Computed values

formula  symmetry  system  theory  work function [eV]
(100) orthorhombic MgRuGa surface  Amm2  10.5 Å thick layer  r2SCAN  4.26